Compound, Space group, Case, Functional, Remark, Result
α-quartz SiO2, P3221, "Ir on Si's site, in its lowest form at each charge", DFT (r2SCAN), the supercell may bias an open shell's anisotropy; not checked against measurements, "lowest principal value of the elastic dipole (positive if it expands the crystal) (charge -1, Fermi level at the valence band top) -4.7 eV; middle principal value of the elastic dipole (positive if it expands the crystal) (charge -1, Fermi level at the valence band top) 6.1 eV; highest principal value of the elastic dipole (positive if it expands the crystal) (charge -1, Fermi level at the valence band top) 9.2 eV"
rocksalt MgO, -, "Tc atom occupying a Mg lattice site, lowest-energy configuration for each charge state", DD-r2SCAN, the supercell may bias an open shell's anisotropy; not checked against measurements, "lowest principal value of the elastic dipole (positive if it expands the crystal) (charge +1, Fermi level at the valence band top) 2.4 eV; middle principal value of the elastic dipole (positive if it expands the crystal) (charge +1, Fermi level at the valence band top) 4.2 eV; highest principal value of the elastic dipole (positive if it expands the crystal) (charge +1, Fermi level at the valence band top) 4.2 eV"
monoclinic HfO2, P21/c, "interstitial Li, in its lowest form at each charge", DFT (r2SCAN), not checked against measurements, "lowest principal value of the elastic dipole (positive if it expands the crystal) (charge +1, Fermi level at the valence band top) -2.6 eV; middle principal value of the elastic dipole (positive if it expands the crystal) (charge +1, Fermi level at the valence band top) 2.7 eV; highest principal value of the elastic dipole (positive if it expands the crystal) (charge +1, Fermi level at the valence band top) 7.9 eV"
c-Si, -, "B-vacancy complex, lowest-energy configuration for each charge state", DFT (r2SCAN), -, lowest principal value of the elastic dipole (positive if it expands the crystal) (charge 0) -23.8 eV; middle principal value of the elastic dipole (positive if it expands the crystal) (charge 0) -9.8 eV; highest principal value of the elastic dipole (positive if it expands the crystal) (charge 0) -5.2 eV